crystal  symmetry  functional  K0 [GPa]
In4Cu15  P4/mmm  PET-MAD-S 1.6 (machine-learned potential)  113
CdPbOCl2  P2_1/c  DFT (PBEsol)  28